First-principles data

With PET-OMAD-S (machine-learned potential), we obtain for TiAuZnAl (Pmmm) (lattice parameters set to TiAuZnGa values) (remark: without LO-TO splitting) a maximum zone-center phonon frequency (no LO-TO splitting) of 346 1/cm.